DFT results

NbPd6Cu (Amm2, #38) (biaxially strained by +3% in the (010) plane, cell otherwise fixed) was studied in PET-OMAD-S (machine-learned potential), where its energy relative to the unstrained cell equals 32.04 meV/atom and its mean in-plane stress, positive in tension equals 10.82 GPa.
Sb2AsS2 (C2/m) (+3% biaxial strain in the (100) plane) was studied in r2SCAN+D3(BJ), where its energy relative to the unstrained cell equals 10.43 meV/atom and its mean in-plane stress, positive in tension equals 2.222 GPa.